transition-state theory on rev-vdW-DF2//r²SCAN+rVV10 (no better than guessing on published processes) run on bare Mo(110) surface relative to amorphous SiO2 with 4.1 OH nm⁻², initial uptake of MoCl5 after the inhibitor benzotriazole (100 Pa; a full layer wherever it stays), precursor partial pressure 10 Pa (remark: this method missed its lab check on sticking probabilities; first steps on ideal surfaces, not a film's selectivity; one patch of a glass that a learned potential made; the slab has a lower form; this approach missed its lab check on selectivity; uptake on Mo(110) may be too high; uptake on SiO2 may be too low) finished: log10 of the uptake rate on Mo(110) over that on SiO2 (250 °C) = 5.7, log10 of the uptake rate on Mo(110) over that on SiO2 (400 °C) = 5.5